First-principles data

Q: What does HSE06 give for a regular Si-O bond near the interface of SiO2 on relaxed Si0.25Ge0.75(001) (0.4 Å into the Si0.25Ge0.75 from interface 1, total charge 0, reaction: Si-O + H2 → Si-H + H-O) (remark: one path at one site in one model; not checked against measurements)?
A: The formation energy of the initial state from the neutral site and gas-phase H2 is 0.18 eV and the energy of the transition state with respect to the neutral site plus free H2 is 2.33 eV.

Task: estimate the r2SCAN result for a regular Hf-O bond near the interface of amorphous HfO2 on amorphous SiO2 (0.9 Å into the amorphous HfO2 from interface 2, total charge 0, reaction: Hf-O + H2 → Hf-H + H-O) (remark: one path at one site in one model; the bonds that change differ from those named; not checked against measurements).
Answer: formation energy of the initial state from the neutral site and gas-phase H2 0.45 eV, energy of the transition state with respect to the neutral site plus free H2 1.84 eV and energy of the reaction-path end point relative to the neutral site and H2 at infinite separation 1.26 eV

Q: What does r2SCAN give for an O vacancy near the amorphous SiO2/β-Ga2O3(-201) interface (5.1 Å into the amorphous SiO2 from interface 1, total charge 0, reaction: Si-Si + H2 → Si-H + H-Si) (remark: one path at one site in one model; the reactants have a lower arrangement; not checked against measurements)?
A: The formation energy of the initial state from the neutral site and gas-phase H2 is 0.47 eV.

Task: estimate the HSE06 result for a normal Si-N bond in the near-interface region of Si3N4 on the polar faces of Al0.25Ga0.75N (1.1 Å into the amorphous Si3N4 from interface 2, the N face, (000-1), of Al0.25Ga0.75N against Si3N4, total charge 0, reaction: Si-N + H2 → Si-H + H-N) (remark: one path at one site in one model; the bonds that change differ from those named; not checked against measurements).
Answer: formation energy of the initial state from the neutral site and gas-phase H2 0.21 eV, energy of the transition state with respect to the neutral site plus free H2 2.54 eV and energy of the reaction-path end point relative to the neutral site and H2 at infinite separation 0.23 eV

Q: What does RPBE give for an O vacancy near the interface of amorphous SiO2 on rutile SnO2(101) (1.9 Å into the rutile SnO2 from interface 1, total charge 0, reaction: the O vacancy + H2 → 2 H on its cations) (remark: one path at one site in one model; the H2 is bound to the site; not checked against measurements)?
A: The formation energy of the initial state from the neutral site and gas-phase H2 is 1.66 eV, the energy of the transition state with respect to the neutral site plus free H2 is 1.89 eV and the energy of the reaction-path end point relative to the neutral site and H2 at infinite separation is 0.65 eV.

Task: estimate the r²SCAN+rVV10 result for an O vacancy near the interface of amorphous HfO2 on single-layer WS2 (3.2 Å into the amorphous HfO2 from interface 1, total charge 0, reaction: among the atoms of the O vacancy + H2, a step that breaks Hf-H and forms Hf-H) (remark: one path at one site in one model; the start was held apart, and is no minimum; not checked against measurements).
Answer: formation energy of the initial state from the neutral site and gas-phase H2 -0.42 eV

Q: What does HISS give for an O vacancy near the o-Hf0.5Zr0.5O2(100)/a-Al2O3 interface (1.3 Å into the amorphous Al2O3 from interface 1, total charge 0, reaction: the O vacancy + H2 → 2 H on its cations) (remark: one path at one site in one model; the reactants have a lower arrangement; not checked against measurements)?
A: The formation energy of the initial state from the neutral site and gas-phase H2 is 1.53 eV.

Task: estimate the HISS result for an O vacancy near the SiO2/polar-GaN interfaces (5.5 Å into the amorphous SiO2 from interface 2, the N face, (000-1), of GaN against SiO2, total charge 0, reaction: Si-Si + H2 → Si-H + H-Si) (remark: one path at one site in one model; may include a change elsewhere in the stack; not checked against measurements).
Answer: formation energy of the initial state from the neutral site and gas-phase H2 -0.03 eV, energy of the transition state with respect to the neutral site plus free H2 2.13 eV and energy of the reaction-path end point relative to the neutral site and H2 at infinite separation -1.46 eV